Computed values

formula	symmetry	system	theory	remark	computed band gap [eV]	experimental value
C2N2Te3	Pnma	-	PBEsol+D3(BJ)	-	1.39	-
Sn7Si	Cm	-	SCAN	-	0.00	-
C2H6Cd	P21/c	at a pressure of 0.5 GPa	HSE06+D3	-	4.89	-
AgMn2GaSe4	I-42m	-	PBEsol+DMFT	not the ground state	1.52	-
tin dioxide	Pbca	-	DFT-r2SCAN	-	1.99	SnO2 (phase not stated): band gap = 3.5 eV (approximate value, undoped n-type)
W2TiMoS8	P3m1	-	DFT-HSE06	doubtful: so small a gap may close between the k-points	0.08	-
Ti2AlN	P63/mmc	-0.8% uniaxial deformation along [0001]	BEEF-vdW	-	0.00	unstrained Ti2AlN (MAX phase, P63/mmc): band gap = 0 eV (a metal, no gap)
AuIn4P2	C2/m	with the lattice vectors of AuSn4P2	DFT-HSE06	-	0.00	-